- NBN(ads) → BN(ads) + N(ads) on the Rh(111) surface: rev-vdW-DF2 length of the breaking B-N bond in the transition state 1.98 Å, imaginary frequency of the transition state (magnitude, rigid slab) 430 cm^-1, total net Bader charge of the adsorbed species in the TS geometry -0.81 e, ΔZPE‡ (forward) -0.04 eV
- the reaction BN(C(CH3)(NCH3))(CH3)* → Me-amd* + B* on Ir(111), Me-amd: N,N'-dimethylacetamidinate: rev-vdW-DF2 length of the breaking B-N bond in the transition state 2.70 Å, imaginary frequency of the transition state (magnitude, rigid slab) 58 cm^-1, total net Bader charge of the adsorbed species in the TS geometry 0.25 e, ΔZPE‡ (forward) -0.05 eV
- decomposition of the BN adsorbate to B and N adatoms on mixed Al/Rh-terminated RhAl(110): rev-vdW-DF2 length of the breaking B-N bond in the transition state 2.21 Å, imaginary frequency of the transition state (magnitude, rigid slab) 301 cm^-1, total net Bader charge of the adsorbed species in the TS geometry -1.52 e, ΔZPE‡ (forward) -0.06 eV
- BN* dissociation to B* and N* on the Si-terminated NbSi2(10-12) surface: rev-vdW-DF2 (remark: the surface itself rearranges) length of the breaking B-N bond in the transition state 2.10 Å, imaginary frequency of the transition state (magnitude, rigid slab) 271 cm^-1, total net Bader charge of the adsorbed species in the TS geometry -2.73 e, ΔZPE‡ (forward) -0.06 eV